Simulation summary

With rev-vdW-DF2//r²SCAN+rVV10, we obtain for the reaction Mo(PhEt)2 → C16H19Mo* + H* (by C-H scission, on the surface's metal atoms; Mo(PhEt)2 = bis(ethylbenzene)molybdenum) at a full inhibitor layer of butanal (bound by butanal → C4H7O* + ½ H2; 5.6 per nm²), less one molecule per cell, on pristine (100) surface of TiN (1.78 nm² cell) (remark: not checked against measurements; from a constrained structure, not a true saddle) an apparent activation energy relative to the separated reactants of 1.85 eV.

Calculations on the reaction O-H* + MoO2Cl2 → O-MoO2Cl* + HCl at a full inhibitor layer of (dimethylamino)dimethyl(octyl)silane (bound by SiMe2(nOct)(NMe2) + H* → SiC10H23* + C2H7N; 2.7 per nm²), less one molecule per cell, on a-Al2O3 (7.2 OH/nm²) (1.11 nm² cell, gas at 10 Pa) with transition-state theory on optB88-vdW//r²SCAN+rVV10 (remark: not checked against measurements; from a constrained structure, not a true saddle; one patch of a glass that a learned potential made; the separated products may be too high; the slab has a lower form; the top may be a constrained point on the way into the layer; with estimated vibrations) yield a base-10 logarithm of the per-site net rate in s⁻¹ at 250 °C, assuming no competing reactions of 1.2, a base-10 logarithm of the per-site net rate in s⁻¹ at 400 °C, assuming no competing reactions of 0.4 and a base-10 logarithm of the per-site net rate in s⁻¹ at 550 °C, assuming no competing reactions of -0.1.

With optB88-vdW//r²SCAN+rVV10, we obtain for the reaction Mo(cht)(CO)3 → C10H7MoO3* + H* (by C-H scission; Mo(cht)(CO)3 = tricarbonyl(cycloheptatriene)molybdenum) on Co (0001), bare (0.84 nm² cell) (remark: not checked against measurements; other bonds change too) a ΔE_rxn (separated reactants → adsorbed products) of -2.12 eV.

With transition-state theory on rev-vdW-DF2//r²SCAN+rVV10, we obtain for the reaction Ru(tmm)(CO)3 → Ru(tmm)(CO)2* + CO* (Ru(tmm)(CO)3 = tricarbonyl(trimethylenemethane)ruthenium) at a full inhibitor layer of imidazole (bound by imidazole → C3H3N2* + ½ H2; 6.1 per nm²) on Cu (111), bare (1.48 nm² cell, gas at 10 Pa) (remark: not checked against measurements; a higher saddle may lie on the way; a product has no bond to the surface, and might desorb; a surface atom is drawn up, over an unknown barrier; from a constrained structure, not a true saddle; the product can fall back, so it assumes a further step that takes 1 s; with estimated vibrations) a base-10 logarithm of the per-site net rate in s⁻¹ at 150 °C, assuming no competing reactions of -29.4, a base-10 logarithm of the per-site net rate in s⁻¹ at 250 °C, assuming no competing reactions of -26.3 and a base-10 logarithm of the per-site net rate in s⁻¹ at 350 °C, assuming no competing reactions of -24.2.

With r²SCAN+rVV10, we obtain for the reaction MoO2Cl2 → MoOCl2* + O* on Rh (111), bare (0.99 nm² cell) (remark: this method missed its lab check on barriers; r2SCAN+rVV10's magnetism here may be an artefact) an Ea from the adsorbed state of 0.67 eV and an apparent activation energy relative to the separated reactants of -1.64 eV.

With r²SCAN+rVV10, we obtain for tetrakis(dimethylamido)hafnium adsorbed on a full inhibitor layer of (dimethylamino)dimethyl(3,3,3-trifluoropropyl)silane (bound by SiMe2(C2H4CF3)(NMe2) → SiC6H13NF3* + CH3*; 1.3 per nm²), less one molecule per cell, on W (110), bare (1.48 nm² cell) (remark: not checked against measurements) a molecular E_ads, negative for exothermic adsorption of -2.94 eV.

Calculations on HfCl4 adsorbed on a full inhibitor layer of butylphosphonic acid (bound by BuPO3H2 → PC4H10O3* + ½ H2; 4.8 per nm²), less one molecule per cell, on bare Pt(111) (1.67 nm² cell) with transition-state theory on r²SCAN+rVV10 (remark: not checked against measurements; the reference layer relaxed to a lower form; with estimated vibrations) yield a kB T² d ln k_des/dT for molecular desorption at 250 °C of 2.53 eV, a log10 of the pre-exponential factor for molecular desorption in s⁻¹ at 250 °C of 17.2, a log10 k_des (k_des in s⁻¹) for desorption of the intact molecule at 150 °C of -13.0, a log10 k_des (k_des in s⁻¹) for desorption of the intact molecule at 250 °C of -7.2 and a log10 k_des (k_des in s⁻¹) for desorption of the intact molecule at 350 °C of -3.3.

With transition-state theory on rev-vdW-DF2//r²SCAN+rVV10, we obtain for the reaction Ru(tmm)(CO)3 → Ru(tmm)(CO)2* + CO (Ru(tmm)(CO)3 = tricarbonyl(trimethylenemethane)ruthenium) at a full inhibitor layer of butylphosphonic acid (bound by BuPO3H2 + OH* → PC4H10O3* + H2O; 3.8 per nm²) on disordered RuO2 layer on Ru(0001), with 3.8 OH per nm² (a model of ruthenium's native oxide) (1.57 nm² cell, gas at 10 Pa) (remark: not checked against measurements; from a constrained structure, not a true saddle; its electronic state is in doubt; one patch of a glass that a learned potential made; the final products' energy is unknown; with estimated vibrations) a base-10 logarithm of the per-site net rate in s⁻¹ at 150 °C, assuming no competing reactions of -47.7, a base-10 logarithm of the per-site net rate in s⁻¹ at 250 °C, assuming no competing reactions of -38.8 and a base-10 logarithm of the per-site net rate in s⁻¹ at 350 °C, assuming no competing reactions of -32.7.

Calculations on the reaction Ru(acac)(CO)2* + H2 → RuH(CO)2* + Hacac on methylated amorphous SiO2 (a model of SiOCH), with 2.8 Si-CH3 and 1.4 OH per nm², carrying the product of O-H* + Ru(acac)2(CO)2 → O-Ru(acac)(CO)2* + Hacac (1.45 nm² cell, gas at 10 Pa) with transition-state theory on HSE06-D3(BJ)//r²SCAN+rVV10 (remark: not checked against measurements; one patch of a glass that a learned potential made; the slab may have a lower form) yield an Arrhenius activation energy of the surface reaction starting from the adsorbed state at 250 °C of 0.77 eV, a log k (base 10, k in s⁻¹) for the surface reaction from the adsorbed state at 250 °C of 5.3, a log10(k_−1/s⁻¹) for the reverse step at 250 °C of 1.4, an Ea for desorption of the gaseous product (Arrhenius, 250 °C) of 1.34 eV, a decadic logarithm of the rate constant for release of the gaseous product from the surface in s⁻¹ at 250 °C of 5.1 and a log10 of the reaction probability per impingement at T = 250 °C of -7.6.

With r²SCAN+rVV10, we obtain for the reaction [C5H14NSi]* + HfCl4 → Cl* + [C5H14NSi]HfCl3* at a full inhibitor layer of (dimethylamino)trimethylsilane (bound by SiMe3(NMe2) → SiC5H14N* + ½ H2; 2.2 per nm²) on bare Ru(10-10) (0.92 nm² cell) (remark: not checked against measurements; from a constrained structure, not a true saddle; its electronic state is in doubt; r2SCAN+rVV10's magnetism here may be an artefact) an apparent activation energy relative to the separated reactants of -0.46 eV and an Ea from the adsorbed state of 0.48 eV.

With r²SCAN+rVV10, we obtain for the reaction N-H* + HfCl4 → N-HfCl3* + HCl at a full inhibitor layer of phenol (bound by phenol → C6H5O* + H*; 1.7 per nm²), less one molecule per cell, on amorphous Si3N4 film surface with NH2 and NH site densities of 4.3 and 4.3 nm⁻², respectively (1.16 nm² cell) (remark: one patch of a glass that a learned potential made; the slab has a lower form) a reacting Hf-N distance at the transition state of 2.34 Å, a reacting N-H distance at the transition state of 1.04 Å, a reacting Hf-Cl distance at the transition state of 3.32 Å and a reacting H-Cl distance at the transition state of 2.10 Å.

With transition-state theory on rev-vdW-DF2//r²SCAN+rVV10, we obtain for the reaction O-H* + Hf(NO3)4 → O-Hf(NO3)3* + HNO3 at a full inhibitor layer of acetic acid (bound by AcOH + OH* → C2H3O2* + H2O; 6.7 per nm²), less one molecule per cell, on a-HfO2 (6.7 OH/nm²) (1.19 nm² cell, gas at 10 Pa) (remark: not checked against measurements; a surface atom is drawn up, over an unknown barrier; from a constrained structure, not a true saddle; one patch of a glass that a learned potential made; with estimated vibrations) a base-10 logarithm of the per-site net rate in s⁻¹ at 150 °C, assuming no competing reactions of -3.3, a base-10 logarithm of the per-site net rate in s⁻¹ at 250 °C, assuming no competing reactions of -3.4 and a base-10 logarithm of the per-site net rate in s⁻¹ at 350 °C, assuming no competing reactions of -3.4.

Calculations on the reaction MoF6 → MoF5* + F* at a full inhibitor layer of pyridine (bound by pyridine → C5H4N* + ½ H2; 4.6 per nm²) on Mo (110), bare (1.54 nm² cell) with r²SCAN+rVV10 (remark: not checked against measurements; from a constrained structure, not a true saddle; the top may be a constrained point on the way into the layer) yield an apparent activation energy relative to the separated reactants of -1.14 eV and a shift of the transition-state energy by the inhibitor, inhibited less uninhibited surface, each at its best site of 2.24 eV.

With r²SCAN+rVV10, we obtain for the reaction O-[C6H11]* + Ru(EtCp)2 → O-Ru(EtCp)* + [C6H11]EtCp* (Ru(EtCp)2 = bis(ethylcyclopentadienyl)ruthenium) at a full inhibitor layer of 3-hexyne (bound by hexyne + H* → C6H11*; 2.8 per nm²), less one molecule per cell, on wurtzite CoO(0001) with 5.7 bridging OH per nm² (a model of cobalt's native oxide) (1.40 nm² cell) (remark: not checked against measurements; a higher saddle may lie on the way; an unconfirmed saddle) an apparent activation energy relative to the separated reactants of 2.42 eV and an Ea from the adsorbed state of 3.35 eV.

Calculations on the initial uptake of (1-ethyl-1,4-cyclohexadiene)(ethylbenzene)ruthenium with no inhibitor on bare Ru(0001) versus 4H-SiC(0001), with one H on each top Si atom (precursor at 10 Pa) with transition-state theory on rev-vdW-DF2//r²SCAN+rVV10 (no better than guessing on published processes) (remark: this method missed its lab check on sticking probabilities; first steps on ideal surfaces, not a film's selectivity; this approach missed its lab check on selectivity; uptake on H-terminated SiC may be too low; uptake on Ru(0001) may be too high) yield a log10(r(Ru(0001))/r(H-terminated SiC)) at 150 °C of 18.1, a log10(r(Ru(0001))/r(H-terminated SiC)) at 250 °C of 15.4 and a log10(r(Ru(0001))/r(H-terminated SiC)) at 350 °C of 13.6.

Calculations on MoCl5 adsorbed on silicon (100) surface, 2×1 dimer reconstruction, with one chlorine atom on each dimer atom (1.18 nm² cell) with HSE06-D3(BJ)//r²SCAN+rVV10 (remark: not checked against measurements) yield a molecular E_ads, negative for exothermic adsorption of -0.52 eV.

With transition-state theory on rev-vdW-DF2//r²SCAN+rVV10, we obtain for (1-ethyl-1,4-cyclohexadiene)(ethylbenzene)ruthenium adsorbed on OH-passivated 4H-SiC(0001) (one Si–OH bond per topmost Si) (0.98 nm² cell) (remark: not checked against measurements; crowded by its periodic images; on the hexagonally stacked one of this polytype's two terraces) a kB T² d ln k_des/dT for molecular desorption at 250 °C of 0.66 eV, a log10 k_des (k_des in s⁻¹) for desorption of the intact molecule at 150 °C of 10.2, a log10 k_des (k_des in s⁻¹) for desorption of the intact molecule at 250 °C of 11.7 and a log10 k_des (k_des in s⁻¹) for desorption of the intact molecule at 350 °C of 12.7.

Calculations on tetrakis(dimethylamido)zirconium adsorbed on a full inhibitor layer of butanethiol (bound by BuSH + OH* → C4H9S* + H2O; 3.0 per nm²), less one molecule per cell, on hydroxylated m-ZrO2(-111), bridging OH coverage 4.5 nm⁻² (1.33 nm² cell) with transition-state theory on HSE06-D3(BJ)//r²SCAN+rVV10 (remark: not checked against measurements; it binds more strongly between the inhibitors; with estimated vibrations) yield a kB T² d ln k_des/dT for molecular desorption at 250 °C of 1.56 eV, a log10 k_des (k_des in s⁻¹) for desorption of the intact molecule at 150 °C of 6.6, a log10 k_des (k_des in s⁻¹) for desorption of the intact molecule at 250 °C of 10.2 and a log10 k_des (k_des in s⁻¹) for desorption of the intact molecule at 350 °C of 12.6.

Calculations on the reaction Mo(C6H6)* + H2 → MoH(C6H6·H)* on Mo(C6H6)* on a-TiO2 (4.1 OH/nm², formed via Mo(C6H6)2 → Mo(C6H6)* + C6H6) (1.46 nm² cell) with HSE06-D3(BJ)//r²SCAN+rVV10 (remark: not checked against measurements; its electronic state is in doubt; one patch of a glass that a learned potential made; the precursor's own reaction is doubtful; the product is barely a minimum; the reference surface relaxed to a lower form) yield a ΔE_rxn (separated reactants → adsorbed products) of 0.24 eV.

Calculations on the reaction Ru(C5H5)* + H2 → RuH* + CpH on amorphous Ta2O5 (4.7 OH nm⁻²) after the ligand exchange O-H* + RuCp2 → O-Ru(C5H5)* + CpH (1.27 nm² cell) with optB88-vdW//r²SCAN+rVV10 (remark: not checked against measurements; one patch of a glass that a learned potential made; the reference surface relaxed to a lower form; the slab has a lower form) yield a reaction energy to the fully separated products, referenced to the separated reactants of 2.58 eV.

Calculations on the reaction Ge-H* + MoOCl4 → Ge-Cl* + MoHOCl3 on dimerized (100) face of Si0.5Ge0.5 (2×1 reconstruction, every dimer atom singly H-terminated) (1.22 nm² cell, gas at 10 Pa) with transition-state theory on rev-vdW-DF2//r²SCAN+rVV10 (remark: this method missed its lab check on sticking probabilities; an electron probably moves on adsorption; one random arrangement of the alloy; with estimated vibrations) yield a base-10 logarithm of the per-site net rate in s⁻¹ at 150 °C, assuming no competing reactions of -0.4, a base-10 logarithm of the per-site net rate in s⁻¹ at 250 °C, assuming no competing reactions of -0.4, a base-10 logarithm of the per-site net rate in s⁻¹ at 350 °C, assuming no competing reactions of -0.4 and a base-10 logarithm of the per-site net rate in s⁻¹ at 450 °C, assuming no competing reactions of -0.4.